Relaxed structures from a DFT study of B on Ga's site at the As core of the 30° Shockley partial in GaAs (F-43m)

They can include metastable forms and reference structures, such as a clean host or a free molecule. Learned potentials proposed many of the starting structures, and made any amorphous part.

The defect in the dipole's cell (As288BGa287, charge +2), relaxed in r2SCAN:
576
Lattice="21.4436 -19.6645 0.9696 20.3312 19.6645 -0.8532 0 0 16.0337" pbc="T T T"
As 12.494 9.402 -0.364
Ga 28.721 10.218 -0.289
As 17.192 6.132 -0.189
As 24.149 6.123 -0.156
Ga 19.513 6.942 -0.157
Ga 26.455 6.936 -0.208
As 19.491 9.398 -0.171
As 26.424 9.389 -0.213
Ga 14.828 10.211 -0.239
Ga 21.808 10.211 -0.166
As 14.857 12.674 -0.21
Ga 24.129 13.484 -0.163
Ga 17.256 3.68 -0.122
Ga 24.217 3.669 -0.099
As 21.817 12.668 -0.132
Ga 17.188 13.486 -0.141
As 17.261 15.945 -0.052
As 24.199 15.937 -0.104
Ga 15.202 0.412 0.041
Ga 22.022 0.397 0.045
Ga 19.593 16.777 -0.03
As 12.955 -0.458 0.113
Ga 12.91 -2.917 0.245
Ga 26.861 -2.862 0.237
As 10.615 -3.827 0.273
Ga 10.697 -6.256 0.428
As 31.644 -3.59 0.394
Ga 31.624 -6.073 0.494
As 8.386 -7.015 0.596
Ga 6.182 -2.902 0.681
As 6.145 -0.433 0.834
Ga 33.999 -2.812 0.857
Ga 3.908 0.441 0.951
As 41.227 -0.423 1.096
Ga 38.936 0.413 1.163
As 4.23 2.88 1.194
Ga 6.602 3.656 1.249
As 34.164 -0.369 1.287
As 6.645 6.121 1.36
Ga 34.488 3.752 1.506
As 34.525 6.195 1.543
Ga 8.984 6.921 1.552
Ga 11.329 10.248 1.614
As 9.576 -0.665 1.687
As 11.427 2.801 1.681
As 32.192 2.991 1.678
As 13.687 6.127 1.717
Ga 29.909 6.998 1.673
As 29.889 9.438 1.694
Ga 13.74 3.669 1.796
As 27.621 6.135 1.788
Ga 16.014 6.943 1.801
Ga 22.988 6.934 1.849
As 16.001 9.402 1.779
As 22.959 9.388 1.836
Ga 18.326 10.213 1.83
Ga 25.268 10.199 1.8
As 25.261 12.651 1.829
As 18.426 2.855 1.907
As 25.381 2.854 1.91
Ga 20.739 3.668 1.918
Ga 27.68 3.678 1.85
As 20.675 6.122 1.857
As 18.346 12.673 1.866
Ga 20.667 13.489 1.881
Ga 23.065 16.774 1.933
As 23.216 -0.421 2.047
As 30.044 -0.413 1.954
Ga 11.744 0.381 2.041
Ga 25.519 0.4 2.009
As 20.739 15.947 1.961
As 16.259 -0.415 2.104
Ga 18.562 0.404 2.065
As 18.732 -16.787 2.209
Ga 21.044 -15.955 2.171
As 21.036 -3.685 2.191
Ga 16.363 -2.869 2.199
Ga 23.352 -2.874 2.193
As 21.108 -13.501 2.253
Ga 16.498 -12.666 2.315
Ga 23.43 -12.684 2.26
As 16.5 -10.215 2.34
As 23.451 -10.227 2.29
Ga 18.81 -9.404 2.293
Ga 25.778 -9.418 2.332
As 25.769 -6.96 2.307
As 18.785 -6.95 2.276
Ga 14.142 -6.15 2.347
Ga 21.1 -6.139 2.258
As 14.054 -3.699 2.276
As 28.051 -3.683 2.285
Ga 30.374 -2.826 2.322
Ga 28.095 -6.14 2.378
Ga 9.551 -3.03 2.365
Ga 32.169 0.651 2.384
As 30.451 -10.265 2.481
Ga 11.861 -9.405 2.453
As 11.834 -6.949 2.467
As 32.795 -6.938 2.533
Ga 7.232 -6.207 2.614
As 7.252 -3.765 2.671
Ga 7.506 0.396 2.711
Ga 35.135 -6.154 2.751
As 35.195 -3.693 2.841
Ga 37.549 -2.891 2.928
As 2.845 -0.425 2.964
Ga 0.559 0.42 3.03
As 37.79 -0.436 3.148
Ga 35.505 0.369 3.255
As 7.807 2.808 3.252
As 35.616 2.86 3.465
Ga 10.174 3.583 3.607
As 10.165 6.068 3.591
Ga 33.373 7.009 3.56
As 12.495 9.404 3.646
Ga 31.086 3.847 3.691
As 31.049 6.262 3.682
Ga 12.492 6.929 3.696
Ga 28.733 10.222 3.719
As 14.922 2.853 3.844
As 28.842 2.858 3.843
As 17.186 6.125 3.822
Ga 26.462 6.945 3.798
As 19.488 9.395 3.838
As 26.429 9.397 3.794
Ga 14.826 10.218 3.771
Ga 21.805 10.208 3.844
As 14.85 12.683 3.801
As 21.913 2.851 3.932
Ga 17.248 3.669 3.892
Ga 24.217 3.667 3.908
As 24.156 6.123 3.851
Ga 19.508 6.937 3.854
As 21.818 12.668 3.877
Ga 17.182 13.488 3.872
Ga 24.132 13.485 3.85
As 24.19 15.946 3.925
Ga 22.054 0.398 4.04
Ga 28.915 0.376 3.979
As 17.248 15.947 3.966
Ga 19.579 16.774 3.979
As 19.755 -0.418 4.059
As 26.627 -0.425 4.057
Ga 15.036 0.408 4.079
As 22.191 -16.783 4.168
Ga 17.577 -15.96 4.228
Ga 24.522 -15.954 4.175
As 17.544 -3.686 4.206
As 24.526 -3.693 4.221
Ga 19.855 -2.872 4.179
As 12.708 -0.438 4.179
As 17.639 -13.501 4.304
As 24.589 -13.5 4.265
Ga 19.95 -12.68 4.264
Ga 26.925 -12.696 4.323
As 19.964 -10.223 4.296
As 26.955 -10.232 4.347
Ga 22.283 -9.41 4.29
As 15.313 -6.954 4.339
As 22.264 -6.954 4.272
Ga 17.62 -6.138 4.278
Ga 24.587 -6.148 4.295
Ga 12.924 -2.886 4.298
Ga 26.848 -2.871 4.254
As 13.035 -10.214 4.432
Ga 15.341 -9.404 4.352
As 29.301 -6.937 4.407
As 31.663 -3.587 4.399
Ga 29.288 -9.412 4.457
Ga 10.665 -6.136 4.489
Ga 31.631 -6.072 4.499
As 10.624 -3.663 4.488
As 8.381 -6.995 4.604
Ga 6.176 -2.902 4.721
As 6.43 -0.441 4.8
Ga 34.043 -2.85 4.852
Ga 4.104 0.416 4.928
Ga 32.253 0.648 4.868
As 41.16 -0.424 5.123
Ga 38.869 0.416 5.203
As 4.254 2.872 5.196
As 34.379 -0.435 5.282
Ga 6.604 3.67 5.25
As 6.652 6.133 5.36
Ga 34.507 3.765 5.483
As 34.528 6.209 5.549
As 32.228 2.974 5.642
Ga 8.99 6.928 5.555
Ga 11.33 10.253 5.623
As 11.384 2.784 5.713
As 13.675 6.114 5.731
Ga 29.901 7.005 5.712
As 29.887 9.442 5.715
Ga 13.72 3.65 5.814
Ga 27.671 3.681 5.829
As 27.615 6.137 5.798
Ga 16.006 6.935 5.81
As 15.997 9.396 5.786
As 22.957 9.386 5.844
Ga 18.323 10.207 5.838
Ga 25.267 10.194 5.809
As 25.256 12.645 5.845
As 30.242 -0.356 5.949
As 18.434 2.857 5.914
As 25.373 2.852 5.919
Ga 20.745 3.668 5.925
As 20.678 6.122 5.864
Ga 22.99 6.932 5.854
As 18.345 12.667 5.872
Ga 20.665 13.485 5.888
Ga 23.04 16.781 5.945
Ga 18.582 0.406 6.037
Ga 25.48 0.397 6.047
As 20.726 15.944 5.968
As 16.288 -0.42 6.053
As 23.187 -0.425 6.073
As 18.719 -16.785 6.22
Ga 21.036 -15.953 6.18
As 21.019 -3.685 6.203
Ga 16.393 -2.873 6.212
Ga 23.339 -2.878 6.203
As 21.105 -13.498 6.261
Ga 16.501 -12.659 6.32
Ga 23.426 -12.677 6.268
As 23.453 -10.221 6.297
Ga 18.807 -9.4 6.304
Ga 25.782 -9.412 6.34
As 25.778 -6.951 6.313
As 18.777 -6.946 6.289
Ga 14.152 -6.156 6.35
Ga 21.093 -6.14 6.27
As 14.099 -3.704 6.291
As 28.076 -3.663 6.288
Ga 30.403 -2.79 6.319
Ga 11.619 0.382 6.265
As 16.496 -10.208 6.352
Ga 11.87 -9.43 6.448
As 11.853 -6.987 6.448
Ga 28.107 -6.126 6.384
As 30.453 -10.261 6.487
As 32.793 -6.934 6.544
Ga 7.227 -6.217 6.633
As 7.226 -3.777 6.715
Ga 9.523 -3.012 6.651
Ga 35.133 -6.151 6.772
As 35.185 -3.689 6.877
As 2.879 -0.416 6.905
Ga 7.355 0.435 6.936
Ga 37.537 -2.879 6.951
Ga 0.589 0.423 6.987
As 37.71 -0.417 7.203
As 9.514 -0.617 7.264
Ga 35.41 0.444 7.34
As 7.76 2.853 7.282
As 35.599 2.904 7.48
Ga 10.149 3.606 7.629
As 10.155 6.084 7.603
Ga 33.366 7.011 7.576
Ga 31.087 3.729 7.678
As 31.069 6.182 7.681
Ga 12.489 6.934 7.706
As 12.495 9.408 7.654
Ga 28.721 10.225 7.73
As 14.945 2.853 7.85
As 28.815 2.882 7.841
As 17.193 6.134 7.83
Ga 26.456 6.935 7.81
As 19.488 9.397 7.847
As 26.424 9.387 7.804
Ga 14.83 10.214 7.78
As 14.859 12.677 7.808
Ga 29 0.437 7.914
As 21.909 2.85 7.944
Ga 17.258 3.681 7.897
Ga 24.216 3.667 7.919
As 24.149 6.121 7.862
Ga 19.513 6.941 7.861
Ga 21.804 10.207 7.853
As 21.808 12.664 7.888
Ga 17.19 13.487 7.878
Ga 24.118 13.477 7.861
As 24.147 15.933 7.939
As 26.698 -0.412 8.033
As 17.266 15.946 7.969
Ga 19.601 16.777 7.997
As 19.716 -0.416 8.077
Ga 15.207 0.414 8.065
Ga 22.021 0.396 8.06
As 22.196 -16.782 8.168
Ga 17.579 -15.955 8.242
Ga 24.525 -15.954 8.174
As 17.534 -3.681 8.239
As 24.536 -3.687 8.223
Ga 19.847 -2.87 8.199
As 12.963 -0.457 8.151
As 17.639 -13.497 8.312
As 24.591 -13.499 8.266
Ga 19.951 -12.68 8.274
Ga 26.927 -12.697 8.328
As 19.969 -10.223 8.301
Ga 22.287 -9.409 8.298
As 22.27 -6.953 8.277
Ga 17.609 -6.136 8.294
Ga 24.594 -6.144 8.301
Ga 12.972 -2.918 8.321
Ga 26.86 -2.863 8.252
As 26.955 -10.232 8.355
Ga 15.33 -9.403 8.366
As 15.299 -6.95 8.361
As 29.297 -6.939 8.417
As 31.646 -3.589 8.41
As 13.017 -10.199 8.462
Ga 29.288 -9.414 8.466
Ga 10.726 -6.287 8.506
Ga 31.626 -6.072 8.511
As 8.392 -7.007 8.613
As 10.74 -3.877 8.562
Ga 6.108 -2.897 8.733
Ga 34.002 -2.812 8.873
As 6.143 -0.424 8.865
Ga 3.906 0.445 8.977
As 41.23 -0.421 9.112
Ga 38.938 0.413 9.178
As 4.221 2.886 9.215
As 34.166 -0.369 9.301
Ga 6.581 3.691 9.275
As 6.638 6.145 9.382
Ga 34.489 3.75 9.52
As 34.527 6.192 9.556
Ga 8.984 6.927 9.573
Ga 11.329 10.251 9.633
As 11.426 2.815 9.698
As 32.192 2.99 9.694
As 13.689 6.132 9.736
Ga 29.909 6.998 9.69
As 29.889 9.438 9.712
As 9.579 -0.617 9.796
Ga 13.742 3.676 9.812
As 27.622 6.135 9.807
Ga 16.016 6.946 9.819
As 16.002 9.404 9.798
Ga 18.327 10.215 9.849
Ga 25.27 10.202 9.816
As 25.265 12.654 9.848
As 18.428 2.856 9.926
As 25.382 2.854 9.927
Ga 20.741 3.669 9.936
Ga 27.68 3.678 9.868
As 20.677 6.124 9.875
Ga 22.989 6.936 9.866
As 22.961 9.39 9.854
As 18.347 12.674 9.886
Ga 20.668 13.49 9.905
As 30.044 -0.413 9.97
Ga 25.519 0.4 10.025
As 20.741 15.947 9.998
Ga 23.068 16.775 9.988
As 16.273 -0.417 10.124
As 23.216 -0.421 10.063
Ga 11.762 0.403 10.081
Ga 18.572 0.405 10.082
As 18.732 -16.787 10.224
Ga 21.045 -15.955 10.187
As 21.037 -3.685 10.205
Ga 23.353 -2.875 10.207
As 21.109 -13.5 10.268
Ga 16.499 -12.666 10.33
Ga 23.431 -12.684 10.276
As 23.452 -10.227 10.306
Ga 18.811 -9.404 10.308
As 18.786 -6.951 10.291
As 25.769 -6.961 10.323
Ga 21.1 -6.14 10.274
As 28.051 -3.683 10.3
Ga 16.371 -2.87 10.252
Ga 30.374 -2.827 10.337
As 16.501 -10.216 10.354
Ga 25.779 -9.42 10.35
Ga 14.14 -6.148 10.379
Ga 28.095 -6.14 10.394
As 14.062 -3.697 10.366
Ga 32.169 0.65 10.399
As 30.451 -10.261 10.5
Ga 11.863 -9.407 10.504
Ga 9.551 -2.985 10.541
As 11.836 -6.953 10.554
As 32.795 -6.937 10.551
Ga 7.237 -6.202 10.63
As 7.252 -3.758 10.686
Ga 35.136 -6.153 10.769
Ga 7.495 0.424 10.751
As 35.195 -3.692 10.858
Ga 37.55 -2.892 10.947
As 2.836 -0.422 10.987
Ga 0.552 0.422 11.05
As 37.791 -0.436 11.164
Ga 35.506 0.367 11.27
As 7.794 2.831 11.266
As 35.617 2.857 11.479
Ga 10.167 3.578 11.629
As 10.164 6.065 11.61
Ga 33.378 6.992 11.579
Ga 31.086 3.845 11.707
As 31.051 6.259 11.698
Ga 12.49 6.926 11.715
As 12.494 9.402 11.664
Ga 28.738 10.224 11.735
As 17.188 6.127 11.839
Ga 26.464 6.95 11.816
As 26.433 9.404 11.811
Ga 14.825 10.217 11.789
As 14.848 12.683 11.819
As 14.922 2.852 11.86
As 21.916 2.854 11.949
As 28.842 2.857 11.86
Ga 17.248 3.671 11.91
Ga 24.219 3.671 11.925
As 24.158 6.127 11.868
Ga 19.51 6.94 11.871
As 19.493 9.398 11.856
Ga 21.811 10.214 11.863
As 21.829 12.674 11.897
Ga 17.18 13.487 11.891
Ga 24.145 13.494 11.872
Ga 28.915 0.375 11.996
As 17.243 15.946 11.987
As 24.247 15.952 11.967
Ga 19.573 16.774 12.004
As 19.763 -0.417 12.077
As 26.627 -0.425 12.073
Ga 15.06 0.408 12.096
Ga 22.059 0.401 12.058
As 22.188 -16.782 12.188
Ga 17.578 -15.961 12.244
Ga 24.518 -15.951 12.197
As 17.57 -3.69 12.234
As 24.529 -3.693 12.236
Ga 19.874 -2.87 12.2
As 12.74 -0.441 12.191
As 17.641 -13.503 12.319
As 24.587 -13.497 12.285
Ga 19.952 -12.682 12.28
As 19.967 -10.224 12.31
Ga 22.285 -9.411 12.307
As 22.266 -6.955 12.288
Ga 17.628 -6.144 12.298
Ga 24.589 -6.149 12.312
Ga 26.85 -2.871 12.27
Ga 26.923 -12.695 12.353
As 26.954 -10.231 12.37
Ga 15.349 -9.41 12.371
As 15.324 -6.962 12.359
As 29.3 -6.937 12.425
As 31.661 -3.587 12.415
Ga 12.859 -2.886 12.379
As 13.048 -10.237 12.457
Ga 29.288 -9.411 12.477
Ga 31.63 -6.071 12.517
As 8.384 -6.993 12.621
Ga 10.641 -6.073 12.563
As 10.502 -3.566 12.783
Ga 6.255 -2.9 12.768
As 6.407 -0.436 12.809
Ga 34.041 -2.849 12.868
Ga 4.087 0.42 12.949
Ga 32.253 0.646 12.884
As 41.154 -0.424 13.142
Ga 38.865 0.416 13.221
As 4.255 2.873 13.216
As 34.38 -0.435 13.298
Ga 6.613 3.653 13.285
As 6.653 6.12 13.388
Ga 34.51 3.755 13.5
As 34.534 6.196 13.566
Ga 8.989 6.924 13.574
Ga 11.328 10.251 13.64
As 11.363 2.736 13.732
As 32.228 2.971 13.658
As 13.667 6.095 13.747
Ga 29.903 7.002 13.728
As 29.889 9.439 13.731
Ga 13.704 3.623 13.829
Ga 27.672 3.681 13.846
As 27.616 6.137 13.814
Ga 15.999 6.925 13.826
As 15.994 9.389 13.802
Ga 25.29 10.227 13.826
As 18.438 2.86 13.93
As 25.375 2.853 13.936
Ga 20.75 3.675 13.942
As 20.686 6.131 13.881
Ga 22.999 6.947 13.871
As 22.977 9.406 13.861
Ga 18.321 10.204 13.855
As 18.345 12.665 13.889
As 25.301 12.69 13.861
Ga 20.666 13.485 13.905
As 30.242 -0.357 13.966
As 20.733 15.944 13.985
Ga 23.053 16.777 13.96
As 16.301 -0.42 14.071
As 23.19 -0.424 14.091
Ga 18.592 0.409 14.055
Ga 25.482 0.398 14.064
As 18.717 -16.785 14.238
Ga 21.033 -15.953 14.199
As 21.033 -3.686 14.222
Ga 16.407 -2.872 14.226
Ga 23.348 -2.876 14.221
Ga 11.591 0.309 14.248
As 21.104 -13.498 14.279
Ga 16.504 -12.665 14.337
Ga 23.425 -12.676 14.287
As 23.453 -10.22 14.315
Ga 18.813 -9.404 14.321
As 18.786 -6.951 14.306
As 25.777 -6.951 14.331
Ga 21.099 -6.141 14.287
As 14.116 -3.711 14.308
As 28.075 -3.663 14.305
Ga 30.403 -2.79 14.336
As 16.504 -10.215 14.368
Ga 25.781 -9.411 14.361
Ga 14.159 -6.163 14.365
Ga 28.107 -6.126 14.402
As 30.452 -10.264 14.506
Ga 11.875 -9.446 14.459
As 11.864 -7.005 14.457
As 32.791 -6.936 14.561
Ga 7.283 -6.155 14.648
As 7.494 -3.693 14.727
B 9.508 -3.005 14.715
Ga 35.13 -6.152 14.789
As 35.179 -3.69 14.894
As 2.87 -0.419 14.922
Ga 7.396 0.356 14.93
Ga 37.529 -2.879 14.967
Ga 0.582 0.424 15.006
As 9.51 -0.883 15.161
As 37.707 -0.417 15.221
As 7.793 2.789 15.296
Ga 35.408 0.443 15.359
As 35.599 2.902 15.501
Ga 10.157 3.594 15.648
As 10.157 6.073 15.618
Ga 33.37 6.999 15.589
Ga 31.088 3.727 15.695
As 31.07 6.179 15.697
Ga 12.488 6.927 15.721
Ga 29 0.436 15.931
As 14.942 2.85 15.865
As 28.815 2.882 15.858
As 21.91 2.851 15.96
As 19.718 -0.415 16.097
As 26.699 -0.412 16.05
As 22.195 -16.782 16.186
Ga 24.526 -15.955 16.193
As 17.55 -3.684 16.246
As 24.539 -3.686 16.243
Ga 19.858 -2.868 16.213
Ga 17.577 -15.956 16.261
As 17.639 -13.499 16.331
As 24.59 -13.5 16.285
Ga 19.951 -12.68 16.293
Ga 26.928 -12.702 16.35
As 19.97 -10.224 16.321
Ga 22.287 -9.409 16.317
As 22.272 -6.953 16.297
Ga 17.616 -6.139 16.308
Ga 24.594 -6.143 16.319
As 26.955 -10.237 16.374
Ga 15.337 -9.409 16.38
As 15.309 -6.957 16.372
As 29.296 -6.94 16.434
As 13.026 -10.214 16.468
Ga 29.287 -9.416 16.483
